Computed values

| formula | case | theory | remark | result |
|---|---|---|---|---|
| amorphous SiO2 after drying, with exposed, strained Si and a free OH coverage of 1.4 per nm² | reaction [C4H9S]* + Hf(NMe2)4 → NMe2* + [C4H9S]Hf(NMe2)3 (Hf(NMe2)4 = tetrakis(dimethylamido)hafnium) at a full inhibitor layer of butanethiol (bound by BuSH → C4H9S* + H*; 0.7 per nm²), 1.45 nm² cell | rev-vdW-DF2//r2SCAN+rVV10 | not checked against measurements; an unconfirmed saddle; one patch of a glass that a learned potential made; the slab has a lower form | transition-state energy referenced to the reactants at infinite separation -0.34 eV; E_a from the adsorbed state 1.48 eV |
| amorphous HfO2 with 6.7 OH per nm² | reaction Hf(MeCp)2Me2 → Hf(MeCp)2Me* + Me* (Hf(MeCp)2Me2 = dimethylbis(methylcyclopentadienyl)hafnium), 1.19 nm² cell | ωB97M-V//r2SCAN+rVV10 | not checked against measurements; one patch of a glass that a learned potential made; other bonds change too | energy change from isolated reactants to adsorbed products, surface annealed -1.25 eV |
| Mo-terminated A15 Mo3Al(001) / 8.2 O atoms per nm² / AlMo2-terminated A15 Mo3Al(001) junction | listed from the bottom up, close-packed rows parallel | LAK + Landauer transport | the same calculation in r2SCAN missed its lab check on sharp joins of pure metals; an idealized interface; a lower structure may exist | AR 2.88 fΩ m²; mean electron reflection probability 62.6 %; Landauer G/A 0.2174 ×10¹⁵ S/m² |
| Co/Si-terminated CoSi(100) with adsorbed CH3NHCHCH2 | - | rev-vdW-DF2 | this method missed its lab check | adsorbate binding energy (negative = attractive) -1.81 eV; E_form (ref. CH4(g), NH3(g), H2(g)) 1.79 eV |
| strontium- and hafnium-codoped wurtzite GaN, with 12.5% and 12.5% of cation sites occupied, respectively | stress-free, one quasi-random Ga36Sr6Hf6N48 cell | DFT-LDA | the same calculation in r2SCAN+rVV10 missed its lab check | high-frequency dielectric constant perpendicular to the c axis 6.37; ε∞ (E ∥ c) 6.51 |
| pristine (100) surface of TiC | reaction HfCl4 → HfCl3* + Cl*, 1.21 nm² cell | rev-vdW-DF2//r2SCAN+rVV10 | not checked against measurements | ΔE, separated reactants → adsorbed products -1.04 eV |
| boron–cadmium neutral-atom pair in isolation | lowest electronic state found, relative to the separate atoms | scalar-relativistic r2SCAN | not checked against measurements | pair potential V(r) at r = 1.5 Å 4.758 eV; pair potential V(r) at r = 1.6 Å 2.937 eV; pair potential V(r) at r = 1.8 Å 0.792 eV; pair potential V(r) at r = 2 Å -0.188 eV; pair potential V(r) at r = 2.2 Å -0.538 eV |
| the gas-phase dissociative ionization e⁻ + InEt2(hmds) → InEt(hmds)⁺ + C2H5 + 2 e⁻ | hmds: bis(trimethylsilyl)amido | ωB97M-V//ωB97X-D3(BJ) | not checked against measurements | thermochemical reaction threshold ΔE(0 K) 8.12 eV |